Calculated properties

According to HSE03, a neutral missing aluminum atom in Ti2Ru2NiAl (space group P3m1, No. 156) (supercell size: 36 atoms) has a density of states within about 0.4 eV of the Fermi level of 0.536 states/eV per atom.
At the LDA level, Ca2Ru4B2SnSi3 (space group I4mm, No. 107) shows a density of states within about 0.4 eV of the Fermi level of 0.327 states/eV per atom and an energy of mixing from CaRu2BSi2 and CaRu2BSn2 in the P4/mmm structure of 8.116 meV/atom.